Simulation summary

When CaAg2AlF8 in #10 is calculated with r2SCAN, the mean spins with what they induce (Ag) is 0.50 μB.
We ran r2SCAN on Na4AgPd3O8 in #12 and found that its mean spins with what they induce (Ag) is 1 μB.
We ran r2SCAN on Ni6AuZnN2 in #225 and found that its mean spins with what they induce (Ni) is 0.06 μB.
We ran r2SCAN on CaMn2O4 in #2 and found that its mean spins with what they induce (Mn) is 3.93 μB.
When ScCo4Sn6 in #121 is calculated with r2SCAN, the mean spins with what they induce (Co) is 0.35 μB.
We ran r2SCAN on Cs2RbZnF6 in #225 and found that its mean spins with what they induce (Zn) is 1 μB.
We ran r²SCAN+U+rVV10 on NiAl2Br8 in #15 and found that its mean spins with what they induce (Ni) is 2 μB.
We ran r2SCAN on La3WO7 in #11 and found that its mean spins with what they induce (W) is 0.64 μB.
When SrAg(SO4)2 in #2 is calculated with r2SCAN, the mean spins with what they induce (Ag) is 1 μB.
We ran r²SCAN+U on CrVWO6 in P-31c and found that its mean spins with what they induce (Cr) is 3 μB and its mean spins with what they induce (V) is 2 μB.
When NiRhIr2 in #119 is calculated with r2SCAN, the mean spins with what they induce (Ni) is 1.17 μB.
We ran r²SCAN+U on Cu2AsPO7 in Cm and found that its mean spins with what they induce (Cu) is 1 μB.